First-principles data

| formula | space group | system | theory | remark | result | measured |
|---|---|---|---|---|---|---|
| RbNa2BiBr6 | R3 | - | PET-MAD-S 1.6 (machine-learned potential) | - | bulk elastic modulus 15 GPa | - |
| TiCo5 | P-62m | - | PBEsol | - | average DOS within approximately ±0.2 eV of the Fermi level 1.098 states/eV per atom; spin polarisation of the electronic states near the Fermi level -42.93 %; Voigt–Reuss–Hill shear modulus 95.45 GPa; polycrystalline Young's modulus (Hill) 250.7 GPa; elastic constant C11 338.4 GPa; elastic constant C12 181.9 GPa | - |
| Ga2AlP2As | Imm2 | - | GFN1-xTB (tight binding) | - | volume 22.3 Å³ per atom | - |
| ZrAuGa | P-6m2 | - | WC | - | average DOS within approximately ±0.4 eV of the Fermi level 0.372 states/eV per atom | - |
| Ca3Cu2Ga | P4/mmm | - | HSE06 | - | lowest zone-center optical phonon frequency (negative if imaginary) 69.98 cm-1 | - |
| NaSnAs | P63mc | - | rev-vdW-DF2 | - | elastic constant C33 34.33 GPa; elastic constant C44 13.64 GPa; Poisson's ratio (Voigt–Reuss–Hill average) 0.249 | - |
| Zn6Se2TeS3 | P1 | - | SevenNet-0+D3(BJ) (machine-learned potential) | - | volume 21.9 Å³ per atom | - |
| MgTe | R3m | +1% biaxial strain in the (0001) plane | r2SCAN | - | ε⊥ (normal to the (0001) plane) -0.801 % | - |
| CaCo2SiSb | I4mm | -1.2% isotropic strain within the (001) plane | PBEsol+DMFT | - | calculated band gap 0.00 eV | - |
| Pb2GeSe2Te | P3m1 | - | r2SCAN | without LO-TO splitting | highest Γ-point phonon frequency 166 cm-1 | - |
| silver chromium dioxide | Cmcm | - | DD-r2SCANH | - | calculated band gap 2.45 eV | AgCrO2 (R-3m): band gap = 1.68 eV |
| NaPCO | R-3 | - | LDA | - | formation enthalpy -0.88 eV per atom | - |
| Li2SnSe3 | Imm2 | - | PBEsol | - | shear sound speed (polycrystalline) 1.448 km s⁻¹; ΘD (elastic) 165.9 K | - |
| Rh5Al | P4/mmm | - | HSE06 | - | volume 13.4 Å³ per atom | - |
| WTlOBr4 | C2/m | +0.8% isotropic strain within the (100) plane | r2SCAN+rVV10 | - | maximum distance from Tl to its first-shell neighbors 3.399 Å; ε⊥ (normal to the (100) plane) -0.621 % | - |
| ScTi5 | P-62m | - | r2SCAN+SOC | - | formation enthalpy 0.03 eV per atom | - |
| ordered AgBr0.2I0.8 | I4/mmm | - | r2SCAN | - | hole effective mass (harmonic mean over directions) 0.535 m0 | - |
| PtNO2F6 | Cmmm | - | LDA | - | average DOS within approximately ±0.2 eV of the Fermi level 0.713 states/eV per atom; spin polarisation of the electronic states near the Fermi level -66.46 %; maximum site-projected spin moment 0.491 μB | - |
| Cu3Sc2AlO6 | C2/m | - | PBEsol | doubtful | electron band mass 0.98 m0 | - |
| InGaAl3N5 | Imm2 | - | r2SCAN | - | bulk elastic modulus 193 GPa | - |
| Hf2Ta2CN3 | P3m1 | - | optB88-vdW | - | average DOS within approximately ±0.2 eV of the Fermi level 0.385 states/eV per atom | - |
| MgTaAu2 | Pmmm | fixed MgTaIr2 cell | MS-B86bl | - | average DOS within approximately ±0.2 eV of the Fermi level 0.590 states/eV per atom; mean magnitude of the group velocity on the Fermi surface 5.193 10⁵ m/s | - |
| La2LiCuSi2 | P-6m2 | - | LDA | - | volume 20.9 Å³ per atom | - |
| dibarium pyrophosphate | C2/m | - | r2SCAN | - | average distance from the Ba site to its 6 nearest neighbors 2.683 Å | - |